crystal & space group & functional & result \\
\hline
MnCl3 & R-3c & r2SCAN+rVV10 & atomic volume 21 A^3/atom \\
Sr$_2$PtGeO$_6$ & I4/m & r2SCAN & volumetric mass density 7.61 g/cm³; formation energy with respect to competing phases 95 meV/atom; atomisation energy per atom 5.05 eV per atom \\